r²SCAN gives Ti₄O [Pmmm] a shear modulus of 96 GPa and a Young's modulus of 237 GPa.
r2SCAN+rVV10 predicts that α-GeSe [Pnma] has a shear modulus of 20 GPa and a Young's modulus of 49 GPa.
r²SCAN predicts that AuMo₂₄Si₇ [Im3̄] has a shear modulus of 137 GPa and a Young's modulus of 351 GPa.
r²SCAN predicts that NaAcS2 [I41/amd] has a shear modulus of 24 GPa and a Young's modulus of 60 GPa.
r²SCAN gives Hf₂CaP₃ [P6₃/mmc] a shear modulus of 71 GPa and a Young's modulus of 173 GPa.
r2SCAN+rVV10 gives As₃Se₂ [R3̄m] a shear modulus of 17 GPa and a Young's modulus of 45 GPa.
r²SCAN gives Sc₂BaF₈ [C2/m] a shear modulus of 41 GPa and a Young's modulus of 110 GPa.
r2SCAN+rVV10 gives Sr2CdAs2 [Cmc21] a shear modulus of 28 GPa and a Young's modulus of 69 GPa.
r2SCAN+rVV10 gives Pd₄Lu₃ [R3̄] a shear modulus of 30 GPa and a Young's modulus of 83 GPa.
r²SCAN predicts that Zr4NbC5 [I4/mmm] has a shear modulus of 185 GPa and a Young's modulus of 443 GPa.
r²SCAN predicts that PdScGe [P6̄2m] has a shear modulus of 61 GPa and a Young's modulus of 159 GPa.
r²SCAN gives WGa₇Cu₈O₁₆ [P1] a shear modulus of 33 GPa and a Young's modulus of 89 GPa.